First-principles data

| Compound | Space group | Case | Theory | Remark | Electron affinity [eV] | expt. |
|---|---|---|---|---|---|---|
| double perovskite Ba2YBiO6 | Fm-3m | (110) surface, ending in half a plane of O over half a plane of O and Ba2YBiO2, from the bulk band edges | DFT (r2SCAN) | - | 3.50 | - |
| GaF<sub>3</sub> | No. 167 | (11-20) facet, top layer a half-occupied layer of F, then a half-occupied layer of F and F, from the bulk band edges | hybrid DFT (HSE06) | - | 5.81 | - |
| B6P | R-3m | (0001) surface, ending in 3 B over P, 3 B and 3 B, from the bulk band edges | hybrid DFT (HSE06) | - | 3.64 | - |
| BaAg2Te2 | Pnma | (100) surface, ending in Ba over Te, from the bulk band edges | hybrid DFT (HSE06) | - | 2.43 | - |
| Ba<sub>4</sub>RhO<sub>6</sub> | No. 167 | (10-11) facet, top layer Ba, then 2 O, from the bulk band edges | DFT (r2SCAN) | - | 2.90 | - |
| Ba<sub>3</sub>GeO<sub>5</sub> | No. 140 | (112) facet, top layer a half-occupied layer of Ba, then O, from the bulk band edges | hybrid DFT (HSE06) | - | -1.38 | - |
| monoclinic HfO<sub>2</sub> | No. 14 | (10-1) facet, top layer O, then Hf, from the bulk band edges | hybrid DFT (HSE06) | - | 1.86 | HfO2 (phase not stated): electron affinity = 2.5 eV |
| BaNdInO4 | P21/c | (001) surface, ending in O over In, from the bulk band edges | DFT (r2SCAN) | 4f levels left out | 2.02 | - |